Simulation summary

At the HSE06 ΔSCF on r2SCAN+rVV10 geometries level, a C atom (in C6H18HfN3; bonded to 3 H and N; one of 6 alike) of the adsorbed product of the step O-H* + Hf(NMe2)4 → O-Hf(NMe2)3* + HNMe2 on (110)-oriented GaAs whose outermost Ga atoms each carry one OH and whose outermost As atoms each carry one H (coverage 0.74 per nm²) (remark: not checked against measurements; the surface is metastable, as it has a lower form; the product may have lower forms) shows a core-level C 1s binding-energy shift relative to C bonded to 3 H and N in gaseous Hf(NMe2)4, a mean over 8 such atoms of -0.81 eV. According to harmonic transition-state theory on rev-vdW-DF2, surface decomposition of CH3C* to CH2C* + H* on the Al termination of Ni2Al3(10-11) (remark: this method missed its lab check on barriers) has a log10 of the rate constant of the forward reaction in s⁻¹ at 200 °C of 0.2, a log10 of the rate constant of the forward reaction in s⁻¹ at 300 °C of 2.4, a log10 of the rate constant of the forward reaction in s⁻¹ at 400 °C of 3.9 and a log10 of the reverse rate coefficient in s⁻¹ per surface site at 300 °C, for unit coverages of the reacting species of 4.6. At the r2SCAN+rVV10 level, the reaction C=C + NH3 → C(NH2)-CH of one molecule with one C=C bond in hydrogenated amorphous carbon (a-C:H, 36 at.% H, C96H54 cell) (at one 1.34 Å bond picked as typical, with the attacked C bonded to 1 H and 2 C, and the double bond's other C to 3 C at angles of 117° and 126° to the bond) (remark: the glass is a bond-switching model) shows a ΔZPE of the pre-reaction complex (vs. free molecule + bare glass) of 0.11 eV, a ZPE(TS) − ZPE(free gas) − ZPE(empty glass) of 0.01 eV and a zero-point vibrational energy correction to the reaction energy (isolated molecule and bare glass as reactants) of 0.22 eV. According to transition-state theory on RPBE with r2SCAN+rVV10's prefactor, a single Au adatom on Al(111) under 1.5% of biaxial compression (remark: not checked against measurements; only a scale, as the barrier is under 3 kT) has a per-path rate constant for hopping in the lowest-barrier direction at 250 °C of 1e+11 s⁻¹ and a per-path rate constant for hopping in the lowest-barrier direction at 400 °C of 1.8e+11 s⁻¹. At the HSE06 on r2SCAN geometries level, a Zn atom (bonded to 4 O; to 5 O without the defect; 2.57 Å from the defect) at an O vacancy with one H 3.0 Å away (charge -1; as H on metal; the missing O was bonded to 2 Ga and 1 Zn; the metals nearest to the vacant site are Zn at 1.8 Å, In at 2.0 Å, In at 2.5 Å, Ga at 3.3 Å and Ga at 3.5 Å) in amorphous 2:3:1 indium-gallium-zinc oxide (remark: such values missed their lab check; a learned potential made the glass; metals trap two of the electrons, and in HSE06 such forms are almost never as stable as charge +1; includes a lasting rearrangement of the glass) shows a ⁶⁷Zn NQCC (C_Q) of 11.2 MHz. At the r²SCAN level, a Ca–C defect pair (Ca_Hf–C_O) in monoclinic HfO2 in P21/c, No. 14 (charge +2, on the O site with 3 Hf at 2.04 to 2.14 Å) (remark: such values missed their lab check, which had only other elements) shows an initial-state chemical shift of the hafnium 4f binding energy for one atom 2.7 Å from the centre of the defect, referenced to the perfect lattice of 0.70 eV, an initial-state chemical shift of the hafnium 4f binding energy for one atom 2.9 Å from the centre of the defect, referenced to the perfect lattice of 0.43 eV, an initial-state chemical shift of the hafnium 4f binding energy for one atom 3.8 Å from the centre of the defect, referenced to the perfect lattice of 0.65 eV and an initial-state chemical shift of the hafnium 4f binding energy for one atom 3.9 Å from the centre of the defect, referenced to the perfect lattice of 0.65 eV. According to LAK on r2SCAN geometries, a Ga atom (bonded to 4 O; 4.00 Å from the defect) at interstitial H (charge +1; as a hydroxyl; nearest metals Ga at 2.3 Å, Zn at 2.5 Å, Zn at 2.5 Å, Ga at 2.9 Å and Ga at 3.1 Å) in gallium zinc oxide (amorphous, 2 Ga per 1 Zn) (remark: such values missed their lab check; a learned potential made the glass) has a nuclear quadrupole coupling constant C_Q of ⁷¹Ga of -10.6 MHz. At the HSE06 on r2SCAN geometries level, Mn on Si's site at the Frank partial of interstitial type in Si in Fd-3m (Burgers vector 1/3⟨111⟩, line along ⟨110⟩, fault plane (111), core structure: 5/7 ring, with every atom fourfold, one defect per 15.4 Å of line) (remark: not checked against measurements) shows an equilibrium charge state q at the dislocation core for E_F = E_VBM + E_g/2 of 0.00 e, a stable q (bulk site, E_F − E_V = E_g/2) of 0.00 e, a 0/-1 charge-state transition energy at the dislocation core, referenced to the bulk valence band edge of 0.67 eV, a Fermi level above the bulk VBM at which the defect in the bulk changes between charge states +1 and 0 of 0.26 eV, a Fermi level above the bulk VBM at which the defect in the bulk changes between charge states 0 and -1 of 0.61 eV and a Fermi level above the bulk VBM at which the defect in the bulk changes between charge states -1 and -2 of 1.00 eV. According to HSE06 on r2SCAN geometries, B-site Fe in the core of the 90° B-core Shockley partial in BAs in F-43m, No. 216 (Burgers vector 1/6⟨112⟩, line along ⟨110⟩, glide plane (111), core structure: glide set, with the double-period reconstruction, one defect per 13.5 Å of line) (remark: the same calculation in r2SCAN missed its lab check in Si) has a defect–dislocation binding energy at E_F = E_V + 0.13 eV, positive for attraction of 1.93 eV and a defect–dislocation binding energy at E_F = E_V + 0.98 eV, positive for attraction of 1.21 eV. At the r2SCAN ΔSCF level, a vacancy–Ca defect pair (V_Al–Ca_Al) in α-Al2O3 in R-3c, No. 167 (charge -2, atom: Al with 6 O at 1.82 to 2.35 Å, 3.7 Å from the defect) (remark: such values missed their lab check, which had only other elements) shows an Al 2p XPS chemical shift relative to the defect-free host of 0.09 eV, an initial-state Al 2p binding-energy shift with respect to the pristine crystal of 0.11 eV and a final-state relaxation contribution to the Al 2p BE shift from the perfect-lattice value of -0.02 eV. According to r2SCAN+rVV10, a free-standing (-111) slab of monoclinic (P21/c) HfO2 with 6 cation layers (bare, doped with 2 Y for Hf and 1 O vacancy per 44 Å² cell, dopants in the second cation layer) (remark: not checked against measurements; includes a move of the O vacancy to the surface; the k-mesh can miss a band edge) has an ionization energy of the surface near the dopants of 6.00 eV, an ionization potential on the side away from the dopants of 6.84 eV, an E_vac − E_CBM at the surface near the dopants of 1.97 eV, a far-side electron affinity of 2.81 eV and a calculated energy gap (counting any surface states) of 4.03 eV. At the rev-vdW-DF2 level, MoOCl3* + B* → MoOCl2* + BCl* over Mo(110) at an B precoverage of 23.2 per nm² (1.12 nm² cell) (remark: this method missed its lab check on clean surfaces' barriers; the clean surface's value is doubtful) shows a transition-state destabilisation relative to the clean surface, both energies referenced to the gas (positive = less stable) of 0.81 eV. According to optB88-vdW//rev-vdW-DF2, AlH(CH3)2I on θ-CuAl2(101), Al/Cu termination (remark: the same calculation in rev-vdW-DF2 missed its lab check; a bond is so stretched that an adsorbate may be little more than its pieces; some starts fell apart, so it may be short-lived) has a formation energy ΔE_f with respect to solid aluminum and gaseous CH4, HI and H2 of -1.50 eV. According to CCSD(T)//ωB97X-D3(BJ), the vapor-phase conversion of PtCl2(CO) into PtH(SiCl3)Cl2(CO) via SiHCl3 oxidative addition (remark: the same calculation in ωB97M-V missed its lab check on activation energies; its basis overbinds saddles with such heavy atoms, so the barrier is probably too low) has an activation enthalpy ΔH‡ at 298 K for the singlet pathway from isolated reactants of -34.1 kJ mol⁻¹. At the r²SCAN level, a Zn–W defect pair (Zn_In–W_In) in bixbyite In2O3 in Ia-3, No. 206 (in its lowest form at each charge) (remark: not checked against measurements) shows a relaxation volume (charge state +2, electron reservoir at the VBM) of -4.0 Å^3, a relaxation volume at charge +2, Fermi level at the bottom of the conduction band of 6.8 Å^3, a minimum dE_f/dε over defect orientations for biaxial tensile strain in the (001) plane, q = +2, E_F at the VBM of 10 meV/%, a max. slope of formation energy vs. (001) biaxial tensile strain across orientational variants of the defect, q = +2, E_F = VBM of 68 meV/%, a lowest slope of formation energy vs. tensile strain among defect orientations, uniaxial stress along [110], charge +2, Fermi level at the valence band maximum of -13 meV/% and a maximum strain derivative of the defect formation energy over orientations, uniaxial tension along [110], charge state +2, Fermi level at the VBM of 31 meV/%. According to r2SCAN+rVV10, nonpolar layered hexagonal Al0.75Sc0.25N with its layers held flat and silicon substituting for 4.17% of the cations and carbon for 4.17% of the anions (stress-free, one quasi-random Al34Sc12Si2C2N46 cell) has a CN_eff(N) of 4.5, an average bond length l_av of N of 1.990 angstrom, a CN_eff(C) of 4.9 and an average bond length l_av of C of 1.970 angstrom.